[HSE06] tetragonal MgY2ZrN4 in I-42m: theoretical band gap = 2.95 eV
[r2SCAN] ScTa2Ru3 in P4/mmm: density = 12.37 g/cm³, mean distance to the nearest neighbour = 2.718 Å, lattice constant a = 3.161 Å, lattice constant c = 9.541 Å, mean distance from the Sc site to its 12 nearest neighbours = 2.918 Å
[LAK] trigonal InAu2ZnAl in P3m1: volume = 20.5 Å³/atom
[r2SCAN] hexagonal Nb2Si in P63/mmc: volume = 16.2 Å³/atom
[PET-MAD-S 1.6 (machine-learned potential)] triclinic Ta5NbAs2P4 in P1: shear modulus (Hill average) = 102.5 GPa, Young's modulus (Hill average) = 256.0 GPa, highest zone-centre vibration of the computed cell = 387.3 cm⁻¹, energy of mixing from Nb3AsP2 and Ta3AsP2 in the Fdd2 structure = -0.183 meV/atom, Poisson's ratio (Hill average) = 0.249, longitudinal speed of sound in a polycrystal = 5.329 km/s
[TASK] stannite-type CuMn2InSe4 in I-42m: net moment = 0.00 μB/atom
[G0W0+BSE] BiNbO4 in P2/c, on the lattice of InNbO4: refractive index at 589 nm with excitons = 2.672
[MVS] monoclinic InSiTe3 in C2/m: hole mass (harmonic mean over directions) = 0.480 m_e
[rev-vdW-DF2] ReO3-type CaZrF6: theoretical band gap = 6.92 eV
[HSE06] orthorhombic KPSSe2 in Immm: theoretical band gap = 2.15 eV
[HSE06] orthorhombic La2Si3 in Imm2: volume = 24.9 Å³/atom
[DD-RSH-CAM] rhombohedral Ca2OS in R-3m: theoretical band gap = 4.24 eV